Relaxed structures from a DFT study of Se on Ge's site at the 30° Shockley partial in Ge (Fd-3m)

They can include metastable forms and reference structures, such as a clean host or a free molecule. Learned potentials proposed many of the starting structures, and made any amorphous part.

The defect in the dipole's cell (Ge575Se, charge +2), relaxed in r2SCAN:
576
Lattice="21.4749 -19.7064 0.976 20.3655 19.7064 -0.8394 0 0 16.0607" pbc="T T T"
Ge 12.515 9.421 -0.334
Ge 28.773 10.255 -0.279
Ge 17.224 6.147 -0.159
Ge 26.49 6.969 -0.188
Ge 26.472 9.418 -0.197
Ge 14.855 10.232 -0.214
Ge 14.885 12.703 -0.193
Ge 17.278 3.689 -0.089
Ge 24.242 3.69 -0.075
Ge 24.186 6.144 -0.131
Ge 19.546 6.96 -0.13
Ge 19.527 9.418 -0.147
Ge 21.846 10.236 -0.144
Ge 21.855 12.695 -0.115
Ge 17.223 13.514 -0.124
Ge 24.169 13.516 -0.143
Ge 24.206 15.973 -0.077
Ge 21.941 2.861 -0.046
Ge 17.286 15.975 -0.048
Ge 19.624 16.808 -0.023
Ge 19.75 -0.414 0.096
Ge 15.199 0.408 0.077
Ge 22.053 0.407 0.076
Ge 19.89 -2.868 0.196
Ge 12.933 -0.426 0.156
Ge 12.97 -2.896 0.287
Ge 26.89 -2.865 0.27
Ge 29.328 -6.949 0.426
Ge 10.748 -6.296 0.458
Ge 31.666 -6.104 0.53
Ge 10.741 -3.89 0.459
Ge 31.657 -3.605 0.451
Ge 8.412 -7.019 0.586
Ge 6.142 -2.892 0.701
Ge 34.029 -2.87 0.865
Ge 6.202 -0.407 0.875
Ge 3.946 0.431 0.974
Ge 41.293 -0.426 1.109
Ge 39.008 0.425 1.167
Ge 4.234 2.889 1.201
Ge 34.413 -0.42 1.267
Ge 6.603 3.689 1.282
Ge 6.648 6.156 1.37
Ge 34.603 3.764 1.47
Ge 34.582 6.217 1.529
Ge 8.998 6.939 1.583
Ge 11.347 10.264 1.645
Ge 32.261 3.098 1.683
Ge 29.958 7.009 1.675
Ge 29.948 9.453 1.699
Ge 9.598 -0.649 1.793
Ge 11.434 2.813 1.755
Ge 13.755 3.672 1.835
Ge 13.713 6.137 1.75
Ge 27.664 6.166 1.81
Ge 16.041 6.959 1.832
Ge 16.031 9.423 1.809
Ge 25.313 10.232 1.82
Ge 25.315 12.682 1.844
Ge 18.457 2.865 1.943
Ge 25.412 2.868 1.935
Ge 20.769 3.683 1.948
Ge 27.702 3.712 1.862
Ge 20.712 6.139 1.887
Ge 23.023 6.959 1.875
Ge 23.002 9.413 1.86
Ge 18.36 10.236 1.856
Ge 18.379 12.698 1.887
Ge 20.704 13.518 1.902
Ge 30.045 -0.408 2.022
Ge 25.569 0.415 2.037
Ge 20.756 15.976 1.976
Ge 23.077 16.808 1.956
Ge 16.286 -0.417 2.137
Ge 23.262 -0.418 2.076
Ge 11.748 0.386 2.135
Ge 18.586 0.411 2.097
Ge 18.772 -16.809 2.185
Ge 21.095 -15.979 2.168
Ge 21.143 -13.519 2.245
Ge 21.067 -3.688 2.214
Ge 16.422 -2.872 2.228
Ge 23.382 -2.872 2.22
Ge 16.532 -12.686 2.299
Ge 23.471 -12.702 2.263
Ge 16.524 -10.232 2.329
Ge 23.485 -10.238 2.297
Ge 18.839 -9.417 2.291
Ge 25.817 -9.426 2.347
Ge 18.812 -6.961 2.28
Ge 25.804 -6.958 2.327
Ge 14.174 -6.159 2.346
Ge 21.127 -6.144 2.271
Ge 14.129 -3.705 2.293
Ge 28.089 -3.664 2.325
Se 32.288 0.652 2.268
Ge 28.139 -6.139 2.408
Ge 9.582 -3.005 2.432
Ge 30.439 -2.834 2.413
Ge 30.492 -10.281 2.514
Ge 11.897 -9.451 2.453
Ge 11.882 -7.013 2.478
Ge 32.843 -6.955 2.577
Ge 7.256 -6.213 2.611
Ge 7.277 -3.774 2.654
Ge 35.192 -6.174 2.778
Ge 7.576 0.378 2.8
Ge 35.244 -3.703 2.867
Ge 37.61 -2.899 2.944
Ge 2.831 -0.425 2.974
Ge 0.548 0.42 3.033
Ge 37.879 -0.438 3.161
Ge 35.623 0.443 3.272
Ge 7.801 2.825 3.272
Ge 35.707 2.918 3.452
Ge 10.176 6.081 3.627
Ge 33.436 7.021 3.562
Ge 10.173 3.585 3.688
Ge 31.086 3.858 3.711
Ge 31.107 6.284 3.69
Ge 12.511 6.937 3.73
Ge 12.516 9.421 3.683
Ge 28.788 10.243 3.732
Ge 26.5 6.976 3.825
Ge 26.477 9.426 3.816
Ge 14.852 10.24 3.803
Ge 14.876 12.713 3.83
Ge 14.949 2.856 3.888
Ge 28.85 2.905 3.88
Ge 17.271 3.681 3.928
Ge 24.248 3.689 3.939
Ge 17.218 6.141 3.857
Ge 24.196 6.144 3.88
Ge 19.54 6.957 3.885
Ge 19.526 9.416 3.866
Ge 21.845 10.237 3.87
Ge 21.862 12.696 3.897
Ge 17.216 13.516 3.896
Ge 24.179 13.517 3.869
Ge 24.227 15.976 3.933
Ge 28.952 0.447 4.046
Ge 21.947 2.864 3.965
Ge 17.271 15.977 3.98
Ge 19.607 16.808 3.998
Ge 19.793 -0.412 4.093
Ge 26.669 -0.417 4.097
Ge 15.075 0.405 4.125
Ge 22.092 0.41 4.072
Ge 22.223 -16.814 4.167
Ge 17.652 -15.967 4.22
Ge 24.563 -15.984 4.193
Ge 17.594 -3.691 4.235
Ge 19.897 -2.867 4.209
Ge 12.767 -0.451 4.233
Ge 17.676 -13.511 4.291
Ge 24.621 -13.523 4.274
Ge 19.994 -12.694 4.262
Ge 26.961 -12.714 4.342
Ge 19.996 -10.236 4.295
Ge 15.371 -9.416 4.347
Ge 22.317 -9.421 4.301
Ge 15.346 -6.966 4.341
Ge 22.294 -6.963 4.288
Ge 24.618 -6.152 4.319
Ge 17.652 -6.145 4.289
Ge 24.56 -3.693 4.252
Ge 12.972 -2.898 4.309
Ge 26.88 -2.866 4.299
Ge 13.07 -10.253 4.427
Ge 26.985 -10.245 4.369
Ge 29.331 -6.952 4.446
Ge 29.325 -9.436 4.492
Ge 10.7 -6.166 4.483
Ge 31.671 -6.11 4.547
Ge 10.683 -3.704 4.49
Ge 31.687 -3.615 4.5
Ge 8.408 -7.016 4.6
Ge 6.186 -2.922 4.707
Ge 6.4 -0.456 4.822
Ge 34.071 -2.887 4.878
Ge 4.097 0.41 4.937
Ge 34.435 -0.452 5.226
Ge 41.223 -0.427 5.16
Ge 38.934 0.421 5.234
Ge 4.256 2.879 5.204
Ge 32.293 0.647 5.328
Ge 6.617 3.68 5.277
Ge 6.657 6.15 5.374
Ge 34.601 3.804 5.484
Ge 34.596 6.239 5.549
Ge 9.003 6.938 5.593
Ge 32.3 3.041 5.653
Ge 29.952 7.018 5.736
Ge 29.946 9.458 5.731
Ge 11.346 10.265 5.661
Ge 11.404 2.795 5.785
Ge 13.702 6.125 5.77
Ge 27.657 6.17 5.83
Ge 16.034 6.951 5.847
Ge 16.029 9.417 5.821
Ge 25.311 10.229 5.835
Ge 13.738 3.654 5.856
Ge 27.689 3.718 5.887
Ge 20.714 6.14 5.899
Ge 23.025 6.959 5.886
Ge 23.001 9.412 5.873
Ge 18.359 10.231 5.87
Ge 18.382 12.693 5.897
Ge 25.309 12.677 5.865
Ge 20.708 13.516 5.913
Ge 30.215 -0.402 6.044
Ge 18.462 2.866 5.955
Ge 25.403 2.87 5.958
Ge 20.772 3.685 5.96
Ge 20.764 15.975 5.983
Ge 23.088 16.81 5.96
Ge 16.324 -0.418 6.103
Ge 23.225 -0.419 6.11
Ge 18.614 0.412 6.078
Ge 25.516 0.416 6.091
Ge 18.758 -16.813 6.213
Ge 21.084 -15.98 6.19
Ge 21.064 -3.688 6.231
Ge 16.427 -2.873 6.234
Ge 23.376 -2.872 6.238
Ge 21.135 -13.521 6.264
Ge 16.54 -12.671 6.314
Ge 23.462 -12.7 6.281
Ge 16.53 -10.222 6.345
Ge 23.48 -10.24 6.313
Ge 18.842 -9.411 6.309
Ge 18.812 -6.958 6.3
Ge 25.8 -6.965 6.343
Ge 21.125 -6.144 6.289
Ge 14.135 -3.709 6.313
Ge 28.09 -3.678 6.344
Ge 11.576 0.36 6.258
Ge 11.898 -9.456 6.441
Ge 25.811 -9.429 6.364
Ge 11.887 -7.019 6.44
Ge 14.18 -6.162 6.353
Ge 28.133 -6.147 6.424
Ge 30.427 -2.841 6.43
Ge 30.493 -10.282 6.529
Ge 32.839 -6.955 6.6
Ge 7.248 -6.219 6.631
Ge 9.549 -2.995 6.581
Ge 7.255 -3.783 6.703
Ge 35.184 -6.166 6.809
Ge 35.231 -3.696 6.911
Ge 2.896 -0.423 6.928
Ge 7.392 0.416 6.924
Ge 37.589 -2.89 6.971
Ge 0.608 0.421 6.999
Ge 37.737 -0.42 7.223
Ge 9.529 -0.643 7.256
Ge 35.43 0.46 7.346
Ge 7.765 2.848 7.305
Ge 35.664 2.924 7.474
Ge 10.167 6.085 7.646
Ge 33.433 7.029 7.582
Ge 10.155 3.592 7.71
Ge 31.129 3.742 7.728
Ge 31.134 6.199 7.707
Ge 12.506 6.937 7.746
Ge 12.516 9.42 7.698
Ge 28.772 10.256 7.746
Ge 26.489 6.97 7.844
Ge 26.472 9.419 7.832
Ge 14.855 10.232 7.817
Ge 14.885 12.701 7.84
Ge 14.965 2.856 7.9
Ge 28.853 2.907 7.887
Ge 17.279 3.689 7.941
Ge 17.225 6.147 7.871
Ge 24.186 6.145 7.897
Ge 19.546 6.96 7.899
Ge 19.527 9.418 7.883
Ge 21.846 10.236 7.886
Ge 21.854 12.694 7.915
Ge 17.223 13.515 7.905
Ge 24.169 13.516 7.886
Ge 29.005 0.461 8.022
Ge 21.938 2.862 7.982
Ge 24.238 3.692 7.957
Ge 17.286 15.976 7.983
Ge 24.206 15.973 7.953
Ge 19.624 16.808 8.005
Ge 19.748 -0.414 8.12
Ge 26.722 -0.417 8.089
Ge 15.201 0.408 8.107
Ge 22.047 0.407 8.098
Ge 22.237 -16.815 8.174
Ge 17.624 -15.974 8.24
Ge 24.575 -15.987 8.196
Ge 19.889 -2.868 8.226
Ge 12.935 -0.426 8.186
Ge 17.665 -13.516 8.309
Ge 24.626 -13.526 8.282
Ge 19.984 -12.698 8.28
Ge 19.994 -10.239 8.312
Ge 22.315 -9.423 8.317
Ge 22.295 -6.965 8.303
Ge 24.618 -6.152 8.333
Ge 17.642 -6.143 8.306
Ge 17.586 -3.688 8.252
Ge 24.56 -3.693 8.266
Ge 12.971 -2.896 8.318
Ge 26.88 -2.869 8.311
Ge 26.967 -12.724 8.352
Ge 26.986 -10.252 8.382
Ge 13.053 -10.231 8.446
Ge 15.364 -9.418 8.365
Ge 15.335 -6.968 8.359
Ge 29.324 -9.439 8.507
Ge 29.326 -6.956 8.463
Ge 10.748 -6.297 8.488
Ge 10.741 -3.89 8.488
Ge 31.67 -3.611 8.517
Ge 8.412 -7.019 8.611
Ge 31.662 -6.105 8.567
Ge 6.143 -2.893 8.73
Ge 34.038 -2.838 8.908
Ge 6.202 -0.408 8.904
Ge 3.944 0.431 9.001
Ge 41.289 -0.425 9.129
Ge 39.004 0.424 9.192
Ge 4.234 2.888 9.23
Ge 6.603 3.688 9.312
Ge 34.253 -0.387 9.362
Ge 6.648 6.155 9.4
Ge 34.563 3.783 9.52
Ge 34.588 6.22 9.566
Ge 8.997 6.938 9.614
Ge 29.948 7.031 9.712
Ge 29.943 9.467 9.727
Ge 11.348 10.263 9.676
Ge 9.598 -0.65 9.823
Ge 11.435 2.812 9.786
Ge 32.262 3.009 9.751
Ge 13.713 6.137 9.781
Ge 27.661 6.168 9.84
Ge 16.031 9.423 9.84
Ge 25.313 10.232 9.849
Ge 13.755 3.672 9.866
Ge 27.695 3.714 9.905
Ge 20.712 6.14 9.917
Ge 16.041 6.959 9.863
Ge 23.024 6.96 9.906
Ge 23.003 9.413 9.891
Ge 18.36 10.236 9.887
Ge 18.379 12.697 9.915
Ge 25.314 12.682 9.874
Ge 20.704 13.518 9.932
Ge 18.458 2.865 9.973
Ge 25.407 2.87 9.965
Ge 20.769 3.684 9.978
Ge 20.757 15.976 10.005
Ge 23.078 16.808 9.985
Ge 23.237 -0.419 10.105
Ge 30.085 -0.399 10.072
Ge 18.59 0.411 10.127
Ge 25.529 0.416 10.074
Ge 18.769 -16.812 10.218
Ge 21.092 -15.981 10.197
Ge 21.064 -3.689 10.244
Ge 16.29 -0.416 10.168
Ge 11.748 0.386 10.166
Ge 21.14 -13.523 10.275
Ge 16.53 -12.676 10.333
Ge 23.467 -12.706 10.293
Ge 23.48 -10.245 10.327
Ge 18.839 -9.413 10.322
Ge 18.812 -6.96 10.311
Ge 21.125 -6.144 10.302
Ge 14.13 -3.704 10.323
Ge 16.423 -2.871 10.258
Ge 23.376 -2.872 10.251
Ge 16.527 -10.227 10.36
Ge 25.81 -9.434 10.377
Ge 25.795 -6.971 10.358
Ge 14.175 -6.157 10.377
Ge 28.124 -6.152 10.44
Ge 28.078 -3.687 10.359
Ge 30.397 -2.828 10.438
Ge 32.234 0.648 10.368
Ge 30.493 -10.282 10.545
Ge 11.896 -9.448 10.485
Ge 11.883 -7.01 10.509
Ge 9.582 -3.007 10.463
Ge 32.846 -6.958 10.608
Ge 7.256 -6.216 10.639
Ge 7.278 -3.777 10.684
Ge 35.193 -6.171 10.81
Ge 7.574 0.377 10.831
Ge 35.245 -3.705 10.891
Ge 37.611 -2.898 10.972
Ge 2.831 -0.426 11.001
Ge 0.545 0.42 11.058
Ge 37.895 -0.44 11.19
Ge 35.644 0.41 11.269
Ge 7.8 2.825 11.302
Ge 35.706 2.893 11.464
Ge 33.43 7.026 11.59
Ge 10.172 3.584 11.719
Ge 31.092 3.897 11.716
Ge 10.176 6.081 11.658
Ge 31.095 6.303 11.721
Ge 12.517 9.42 11.714
Ge 12.511 6.936 11.761
Ge 26.477 9.428 11.847
Ge 14.853 10.239 11.835
Ge 28.787 10.246 11.766
Ge 14.95 2.856 11.919
Ge 28.868 2.896 11.898
Ge 17.219 6.141 11.888
Ge 24.195 6.145 11.912
Ge 19.541 6.958 11.916
Ge 26.499 6.978 11.856
Ge 19.526 9.417 11.898
Ge 21.846 10.237 11.901
Ge 14.878 12.712 11.858
Ge 21.861 12.696 11.928
Ge 17.218 13.515 11.927
Ge 24.179 13.517 11.899
Ge 28.897 0.426 12.043
Ge 21.945 2.864 11.997
Ge 17.272 3.681 11.959
Ge 24.245 3.69 11.969
Ge 17.274 15.976 12.002
Ge 24.227 15.975 11.964
Ge 19.611 16.807 12.027
Ge 19.792 -0.412 12.129
Ge 26.636 -0.416 12.122
Ge 22.089 0.411 12.11
Ge 22.224 -16.815 12.195
Ge 17.641 -15.969 12.247
Ge 24.563 -15.985 12.222
Ge 19.897 -2.867 12.24
Ge 15.077 0.405 12.156
Ge 17.676 -13.513 12.318
Ge 24.62 -13.524 12.304
Ge 19.992 -12.695 12.292
Ge 19.995 -10.237 12.325
Ge 22.315 -9.423 12.331
Ge 22.291 -6.966 12.318
Ge 24.613 -6.155 12.348
Ge 17.652 -6.144 12.319
Ge 17.594 -3.691 12.266
Ge 24.555 -3.697 12.282
Ge 12.973 -2.898 12.34
Ge 26.868 -2.865 12.322
Ge 12.768 -0.451 12.264
Ge 26.96 -12.715 12.373
Ge 26.985 -10.245 12.399
Ge 15.37 -9.413 12.377
Ge 15.347 -6.964 12.372
Ge 13.07 -10.251 12.459
Ge 29.325 -9.436 12.522
Ge 29.333 -6.952 12.473
Ge 10.701 -6.166 12.514
Ge 10.684 -3.703 12.521
Ge 31.687 -3.608 12.505
Ge 8.408 -7.014 12.632
Ge 31.672 -6.102 12.571
Ge 6.186 -2.925 12.737
Ge 34.078 -2.863 12.892
Ge 6.397 -0.457 12.852
Ge 32.314 0.637 12.934
Ge 4.093 0.41 12.969
Ge 34.45 -0.428 13.235
Ge 41.238 -0.428 13.193
Ge 4.255 2.879 13.235
Ge 38.955 0.421 13.253
Ge 6.617 3.68 13.307
Ge 6.657 6.151 13.404
Ge 34.59 3.796 13.485
Ge 32.304 2.989 13.602
Ge 34.597 6.23 13.567
Ge 9.003 6.938 13.623
Ge 11.347 10.267 13.691
Ge 11.404 2.795 13.816
Ge 13.702 6.125 13.801
Ge 29.949 7.024 13.765
Ge 29.946 9.462 13.77
Ge 30.278 -0.371 13.949
Ge 13.738 3.654 13.887
Ge 27.693 3.717 13.893
Ge 20.714 6.14 13.93
Ge 27.657 6.169 13.86
Ge 16.034 6.951 13.878
Ge 23.026 6.959 13.918
Ge 16.029 9.416 13.852
Ge 23.002 9.412 13.905
Ge 18.359 10.231 13.902
Ge 25.312 10.229 13.867
Ge 18.383 12.693 13.928
Ge 25.309 12.678 13.896
Ge 20.708 13.516 13.944
Ge 18.462 2.865 13.987
Ge 25.407 2.871 13.986
Ge 20.773 3.684 13.992
Ge 20.763 15.975 14.013
Ge 23.088 16.81 13.992
Ge 16.325 -0.418 14.136
Ge 18.616 0.412 14.113
Ge 25.519 0.417 14.125
Ge 18.764 -16.813 14.233
Ge 21.088 -15.979 14.218
Ge 23.228 -0.418 14.152
Ge 21.137 -13.52 14.293
Ge 16.538 -12.672 14.338
Ge 23.464 -12.699 14.312
Ge 23.482 -10.238 14.343
Ge 18.842 -9.411 14.338
Ge 18.812 -6.958 14.331
Ge 21.125 -6.144 14.32
Ge 14.135 -3.708 14.344
Ge 21.064 -3.688 14.262
Ge 16.427 -2.873 14.265
Ge 23.376 -2.871 14.268
Ge 11.575 0.36 14.288
Ge 16.53 -10.223 14.374
Ge 25.814 -9.425 14.394
Ge 25.804 -6.96 14.371
Ge 14.18 -6.161 14.384
Ge 28.137 -6.138 14.447
Ge 28.097 -3.667 14.362
Ge 30.429 -2.805 14.422
Ge 11.898 -9.455 14.471
Ge 11.887 -7.019 14.472
Ge 30.494 -10.281 14.558
Ge 32.841 -6.953 14.621
Ge 9.549 -2.995 14.612
Ge 7.248 -6.22 14.664
Ge 7.255 -3.783 14.735
Ge 35.185 -6.164 14.837
Ge 35.237 -3.69 14.914
Ge 37.598 -2.893 14.997
Ge 2.897 -0.423 14.964
Ge 0.61 0.421 15.036
Ge 7.39 0.416 14.954
Ge 9.528 -0.643 15.286
Ge 37.779 -0.427 15.252
Ge 35.487 0.471 15.29
Ge 7.764 2.848 15.335
Ge 35.68 2.929 15.463
Ge 33.437 7.023 15.599
Ge 10.154 3.592 15.74
Ge 31.135 3.708 15.665
Ge 10.167 6.085 15.677
Ge 31.145 6.179 15.729
Ge 12.506 6.938 15.776
Ge 14.964 2.855 15.93
Ge 28.852 2.91 15.902
Ge 29.078 0.468 15.956
Ge 26.77 -0.414 16.109
Ge 22.238 -16.814 16.205
Ge 24.576 -15.986 16.228
Ge 17.637 -15.97 16.263
Ge 17.669 -13.513 16.333
Ge 24.628 -13.525 16.312
Ge 19.988 -12.695 16.31
Ge 19.997 -10.237 16.341
Ge 22.318 -9.42 16.348
Ge 22.299 -6.961 16.333
Ge 17.642 -6.144 16.337
Ge 17.586 -3.688 16.283
Ge 24.565 -3.688 16.295
Ge 26.969 -12.721 16.383
Ge 26.988 -10.248 16.412
Ge 15.365 -9.42 16.393
Ge 15.335 -6.97 16.39
Ge 24.624 -6.147 16.362
Ge 13.053 -10.235 16.476
Ge 29.326 -9.435 16.537
